According to r²SCAN, TaGe2 [P6222] has a N(E) within ~0.2 eV of E_F of 0.354 states/eV per atom and a total energy with respect to the MoSi2 structure type of -53.01 meV/atom.
According to Stillinger-Weber (force field), Zn2SeTe [R3m] (+1.5% biaxial strain in the (0001) plane) has an E(ε) − E(0) of 5.146 meV/atom and a ⟨σ_∥⟩ (tension positive) of 2.050 GPa.
According to HSE, Pb6ZnSe7 [R-3m] has a computed E_g^dir of 0.532 eV.
According to rigid-ion Morse (force field), BaSrO2 [R-3m] (+2.25% shear strain between [0001] and [11-20]) (remark: without LO-TO splitting) has a top zone-centre optical mode of 438 1/cm.